Computed values

| Compound | Space group | Case | Functional | Largest shift of a host atom [Å] |
|---|---|---|---|---|
| wurtzite ZnS | P6₃mc | neutral Zn interstitial, 36 atoms per supercell | r2SCAN | 0.132 |